compound	case	theory	remark	thermodynamic charge transition level ε(-1/-2) referenced to the In0.5Ga0.5As valence band maximum [eV]
As dangling bond (back-bonded to two Ga and one In) with added F near the Al2O3/In0.5Ga0.5As(110) interface	lower In0.5Ga0.5As (110) face against Al2O3, interface 2, 1.0 Å into In0.5Ga0.5As	DFT (r2SCAN)	one site in one model; a metastable level in HSE06; a lower structure may be missing; the passivant doesn't stay bonded at the defect; the defect moves or rebonds away from this site; its depth differs with its charge; the same calculation in HSE06 missed its lab check	0.02